Calculated properties

LaHF<sub>2</sub> in Fm-3m, spin polarization neglected by DFT (PBE) -> density 5.89 g/cm³, cohesive energy 4.98 eV/atom
Na<sub>2</sub>CaPaF<sub>9</sub> in P4/mmm by DFT (r2SCAN) -> density 4.75 g/cm³, energy above competing phases 101 meV/atom, cohesive energy 5.14 eV/atom